{"formula": "Ta2ZnCaN2O4", "sg": "I-42m, no. 121", "xc": "MACE-MPA-0+D3(BJ) (machine-learned potential)", "remark": "doubtful: the cell and its end members may not have kept one structure", "mixing enthalpy with respect to I4/mcm CaTaNO2 and I4/mcm ZnTaNO2 [meV/atom]": -3.376}